First-principles data

GaN, Ga$_{N}$, charge -1, spin 1/2, about Cs symmetry, nucleus: Ga with 3 N at 1.97 to 1.98 Å and 1 Ga at 2.20 Å, 2.2 Å from the atom with the most spin by DD-PBE0 on HSE06 geometries (remark: the isotropic part lacks core polarization) → Fermi contact term for ⁶⁹Ga -39.9 MHz, ⁶⁹Ga anisotropic hyperfine parameter b (A∥ = a + 2b) 4.39 MHz